Calculated properties

PBEsol predicts that the (100) surface of Ca3Zn (Pnma) (11.8 Å film) has a calculated bandgap of 0.00 eV. HSE06 gives a Fr2TaOCl5(100) slab (I4mm) (10.6 Å slab) a VBM depth below vacuum of 7.54 eV. r2SCAN+SOC gives a Rb2Te5(110) slab (C2/m) (13.5 Å slab) (remark: doubtful: it includes the strain energy of another functional's geometry) a surface energy per unit area of 0.14 J m-2. HSE06 predicts that a MgZr2In(100) slab (I4/mmm) (6.5 Å slab) has a calculated bandgap of 0.00 eV. PBEsol gives the (110) surface of SrFeN2 (P21/c) (8.8 Å film) a workfunction of 2.12 eV. HSE06 gives BaTaRuAs2 (I-4m2) a mean density of states in a window of roughly ±0.4 eV centred on EF of 0.357 states/eV per atom. PET-OMAD-S (machine-learned potential) gives a neutral vacancy on the Ru sublattice (site 1 of 2) in Ti5Ru4Ga (P4/mmm) (40 atoms per supercell, pure elements as reference) a ΔEf of 2.89 eV. PBEsol gives an ErTiGe(001) slab (P4/nmm) (7.6 Å slab) a mean NN distance of 2.784 Å, a height difference between the highest and lowest nuclei in the film of 5.154 Å and a shortest interatomic distance d_min of 2.712 Å. SevenNet-l3i5 (machine-learned potential) gives V11Mo (Immm) a compression modulus of 184 GPa. MS2 gives a neutral vacancy on the Ru sublattice in Ta2W2Ru (I4/mmm) (25 atoms per supercell, pure elements as reference) (remark: doubtful: it includes the strain energy of another functional's geometry) a ΔEf of 2.57 eV. SevenNet-l3i5 (machine-learned potential) predicts that ScAg3AsPO8 (Cm) has a cell volume per atom of 13.7 Å³ per atom. HSE06+BSE gives a RbCuC2(110) slab (P4/mmm) (6.3 Å slab) a binding energy Eb of the lowest-energy direct exciton of 1.845 eV and a photon energy of the first optically allowed exciton resonance of 1.681 eV. Measurements on bulk CdS (hexagonal, P63mc) find a band gap of 2.42 eV. HISS gives the (001) surface of CdS (P42/mnm) (10.4 Å film) a calculated bandgap of 2.95 eV. MACE-MPA-0 (machine-learned potential) predicts that Sr2La3ScSn2O12 (R3) has a θD from the mean sound velocity of 403.9 K. PBEsol predicts that NiAuIn4 (P4/mmm) (remark: without LO-TO splitting) has a highest Γ-point phonon frequency of 187 1/cm. HSE12s predicts that MgTi5N6 (C2/m) has a calculated bandgap of 0.00 eV. PBEsol gives a CdSnO3(010) slab (P21/m) (6.5 Å slab) a surface energy per unit area of 1.07 J m-2. PBEsol gives Y substituting for La (11-fold site) in La5Ni5Cu2 (C2/m) (1 in 15) a substitutional energy of -0.22 eV. rev-vdW-DF2 gives the (110) surface of La2InGa (Fm-3m) (8.1 Å film) a workfunction of 3.54 eV. MACE-MPA-0 (machine-learned potential) gives a Zn4S3Te(11-20) slab (R3m) (3.9 Å slab) a surface energy per unit area of 0.21 J m-2. r2SCAN+D3(BJ)-ATM gives neutral antisite P on the Ga sublattice (site 3 of 7) in Ga7AlP7As (Cm) (32 atoms per supercell, pure elements as reference) (remark: doubtful) a ΔEf of 3.01 eV. r2SCAN+D3(BJ) gives TaNbMo2Se8 (Cm) a cell volume per atom of 21.2 Å³ per atom. rVV10 gives a two-dimensional crystal of SnI2 (C2/m) (number of layers: 2) an E_vac − E_CBM of 4.11 eV. r2SCAN predicts that a neutral vacancy on the Ge sublattice in Ca2AlGeP (P21/m) (30 atoms per supercell, pure elements as reference) has a ΔEf of 2.58 eV.